Computed values

monoclinic TiNbSiGe (#8), (010) slab, d_slab = 3.6 Å; DFT-PBE; work function: 3.9 eV
hexagonal MoN (molybdenum mononitride) (#194), tungsten-on-molybdenum substitution (W_{Mo}) (site 1 of 2), 25% W-doped; DFT-PBE; density of states within about 0.4 eV of the Fermi level: 0.399 states/eV per atom
Ge5Si (Imm2), (100) surface, 8.0 Å film, hydrogen-capped; DFT (LDA); ionization potential: 4.1 eV
orthorhombic Ti₂Zr₃N₅ (#71); PET-OMat-S (machine-learned potential); formation energy: -1.8 eV/atom
cubic barium metastannate; DFT-PBE; theoretical band gap: 1.2 eV [measured: band gap 3.1 eV (perovskite)]
tetragonal MgTaNbO₆ (#113), zirconium-on-niobium substitution (Zr_{Nb}), site fraction 1/4; DFT (r2SCAN); substitution energy: 0.4 eV
α-titanium; DFT (r2SCAN); density of states within about 0.2 eV of the Fermi level: 0.901 states/eV per atom; mean Fermi velocity: 3.162 10⁵ m/s
hexagonal CsTaTe₃ (#194), (101̄0) slab, d_slab = 6.9 Å; DFT-PBEsol; work function: 3.8 eV
hexagonal MoSeTe (#187), phosphorus-on-selenium substitution (P_{Se}), site fraction 1/8; MACE-MPA-0+D3(BJ) (machine-learned potential); substitution energy: 1.2 eV
orthorhombic SrAg₂ (#74), (110) slab, d_slab = 4.1 Å; PBE+D3(BJ); work function: 3.0 eV
trigonal tellurium (#152), (0001) slab, d_slab = 6.0 Å; hybrid DFT (HSE06); theoretical smallest direct gap: 1.350 eV [measured: bulk Te (P3121): band gap 0.34 eV (298 K)]
tetragonal HfGeO₄ (hafnium germanate) (#88), neutral germanium vacancy (V_{Ge}), cell size N_atoms = 24; PBE0@PBE; theoretical widest gap near the Fermi level: 3.441 eV; theoretical gap between filled and empty levels: 2.745 eV; net spin moment of the cell: 4 μB; largest spin moment on one atom: 0.430 μB
trigonal SnSi₂CGe₂ (#156); DFT-PBE; theoretical gap between filled and empty levels: 0.000 eV
GaBAsSb (R3m), (11-20) surface, 7.7 Å film; PBE+D3; electron affinity: 4.2 eV
monoclinic Ta₃NbO₁₀ (#6); DFT-PBE; shear modulus (Hill average): 22.67 GPa; Young's modulus (Hill average): 49.60 GPa; energy of mixing from Ta2O5 and Nb2O5 in the Pbam structure: 0.768 meV/atom
rhombohedral CuGaS₂ (copper thiogallate) (#166), mercury-on-gallium substitution (Hg_{Ga}), site fraction 1/7; DFT-PBEsol; substitution energy: 1.5 eV
cubic Ta₄C₃P (#221); PET-OMat-S (machine-learned potential); volume: 13 Å³/atom
tetragonal GeSi₃ (#115), cobalt-on-silicon substitution (Co_{Si}) (next to 4 Si), site fraction 1/24; DFT (LDA) (remark: doubtful: it includes the strain energy of another functional's geometry); substitution energy: 1.5 eV
orthorhombic W₂CoNi (#47), (110) slab, d_slab = 4.3 Å; DFT-PBE; mean distance to the nearest neighbour: 2.497 Å; distance between the film's outermost nuclei: 2.723 Å; shortest distance between two atoms: 2.479 Å
trigonal Ga₂AlPAs₂ (#156), neutral copper at an interstitial site (Cuᵢ), relative to the pure elements, supercell of 24 atoms; BLYP (remark: doubtful: it includes the strain energy of another functional's geometry); formation energy: 2.8 eV
tetragonal GaSb (gallium(III) antimonide) (#119), (100) slab, d_slab = 11.1 Å; DFT (r2SCAN); density of states within about 0.2 eV of the Fermi level: 0.319 states/eV per atom
orthorhombic HfZrTi₂O₈ (#44), (010) slab, d_slab = 10.1 Å; DFT-PBE; ionization potential: 7.1 eV
orthorhombic Ga₂S₂Se (#44), (100) slab, d_slab = 3.7 Å; HSE06@PBE; ionization potential: 6.8 eV
A-type lutetium sesquioxide, (0001) slab, d_slab = 17.3 Å; DFT-PBE; electron affinity: 2.7 eV [measured: Lu2O3 (Ia-3): electron affinity 2 eV]